corundum (aluminum(III) oxide), N_O defect, net magnetization 1 μB (q = +2), 0 μB (q = +1) by DD-r2SCAN (remark: the spin is unsure; such values missed their lab check) => energy released on relaxing charge state +2 from the equilibrium geometry of charge state +1 to its own 1.89 eV, Huang–Rhys factor S for relaxation in charge state +2 from the geometry of charge state +1 26, effective phonon energy ħΩ in charge state +2, along the +2/+1 configuration coordinate 66 meV, energy released on relaxing charge state +1 from the equilibrium geometry of charge state +2 to its own 1.96 eV, Huang–Rhys factor S for relaxation in charge state +1 from the geometry of charge state +2 28, effective phonon energy ħΩ in charge state +1, along the +2/+1 configuration coordinate 65 meV